{"formula": "α-cristobalite SiO2(101) with 4.9 single silanols per nm²", "case": "gain peak (mostly the antisymmetric Si-O stretch of O bonded to two Si) in the infrared difference spectrum (after less before, reacting groups only, field normal to the surface, 20 cm-1 line width) of the step O-H* + SiPh(OMe)3 → O-SiPh(OMe)2* + MeOH, 1.6 nm² cell", "xc": "r2SCAN+rVV10", "remark": "such values missed their lab check in r2SCAN+rVV10; the product may have lower forms", "ω_harm [cm^-1]": 1162}
{"formula": "β-Si3N4", "sg": "P6_3/m", "case": "C substituting for Si, charge -2, C1 symmetry, local vibrational mode: the 2nd highest of 2 found about its light atoms, in a phonon gap", "xc": "r2SCAN", "remark": "its lab check passed, but had no case like this; the defect has a further local mode, which wasn't calculated; may lie within the host's longitudinal optical band", "harmonic vibrational wavenumber [cm^-1]": 766, "harmonic LVM frequency (defect carbon as ¹³C instead of ¹²C) [cm^-1]": 759}
{"formula": "Si(110) surface with all other sites capped by H", "case": "band of the rock of GeH3 bonded to Ge (2 modes per cell) at the reacting site before the step GeH3* → GeH* + H2(g) (at two bonded surface atoms (Ge-GeH3 and Ge-H)), in-plane cell area of 1.3 nm²", "xc": "PBEsol", "intensity-weighted average harmonic wavenumber [cm^-1]": 441}
{"formula": "surface-hydroxylated α-Al2O3(0001) with bridge-bonded OH at an areal density of 15.3 nm⁻²", "case": "gain peak (mostly the antisymmetric C-H stretch of CH3 bonded to Si; the lower in wavenumber of 2 such) in the infrared difference spectrum (after less before, reacting groups only, field normal to the surface, 20 cm-1 line width) of the step O-H* + SiMe2(NMe2)2 → O-SiMe2(NMe2)* + HNMe2, in-plane cell area of 1.4 nm²", "xc": "r2SCAN+rVV10", "remark": "such values missed their lab check in r2SCAN+rVV10; the product may have lower forms", "ω_harm [cm^-1]": 3081}
{"formula": "monoclinic HfO2", "case": "C substituting for O complexed with S substituting for O, charge +4, at a 3-fold site of O, C1 symmetry, local vibrational mode: the highest of 3, mainly a stretch of O-C", "xc": "RPBE at r2SCAN's lattice", "remark": "its lab check passed, but had no case like this", "harmonic vibrational wavenumber [cm^-1]": 1290}